Simulation summary

crystal & symmetry & theory & energy of formation [eV/atom] & observed \\
\hline
Heusler Cu$_{2}$MnIn & - & r2SCAN0 & -0.1 & - \\
Fe2TiO4 & Imma & RPBE & -1.7 & Fe2TiO4 (ulvöspinel, Fd-3m): formation enthalpy -1493.8 kJ/mol, or -2.2117 eV/atom (298.15 K) \\
C15 YFe2 & Fd-3m & r²SCAN & 0.0 & - \\
SrGa2S4 & Fddd & BEEF-vdW & -1.2 & - \\
Cs3Bi2I6Cl3 & P-3m1 & optB88-vdW & -1.2 & - \\
tetragonal La$_{4}$InSbS$_{9}$ & P4$_{1}$2$_{1}$2, no. 92 & r2SCAN, corrected for spin-orbit coupling & -1.9 & - \\
chalcopyrite copper gallium sulfide & - & HSEsol & -0.8 & - \\
BeAl6O10 & P21/c & MS2 & -3.1 & BeAl6O10 (phase not stated): formation enthalpy -1344.9 kcal/mol (298 K) \\
rhombohedral rubidium terbium selenide RbTbSe$_{2}$ & R$\bar{3}$m, no. 166 & optB88-vdW & -1.8 & - \\
anti-NiAs-type chromium monohydride & - & BLYP & 0.1 & formation enthalpy -6 kJ/mol (298 to 423 K) \\
cubic Laves phase LaRu$_{2}$ & - & optB88-vdW & -0.1 & - \\
α-tungsten hexachloride & - & r2SCAN+D3 & -1.1 & formation enthalpy -602.5 kJ/mol (298 K) \\